| Crystal | Symmetry | System | Functional | Remark | Result |
|---|---|---|---|---|---|
| In5NP2As2 | R3m | at 4 GPa | LDA | - | volume 22.7 Å³/atom |
| cubic GaCdSc2 | Fm-3m, No. 225 | - | MACE-MPA-0 (machine-learned potential) | - | volume 20.8 Å³/atom |
| Pb5Si3 | Amm2 | - | PBEsol | - | formation energy 0.40 eV/atom |
| tetragonal CaSr3Cl8 | I4/mmm, No. 139 | - | SevenNet-0 (machine-learned potential) | without LO-TO splitting | highest zone-center phonon 195 cm-1 |
| trigonal MoZr2TiN4 | P3m1, No. 156 | - | PBEsol | - | formation energy -1.24 eV/atom |
| rhombohedral Au6SrF8 | R-3, No. 148 | - | HSE06 | - | calculated smallest direct gap 0.882 eV |
| Zr4ZnSiC2 | P-6m2 | - | SevenNet-0 (machine-learned potential) | - | lowest optical phonon at the zone centre (negative if imaginary) 61.56 cm⁻¹ |
| tetragonal VTa5 | P4/mmm, No. 123 | - | HSE06 | without LO-TO splitting | highest zone-center phonon 215 cm-1 |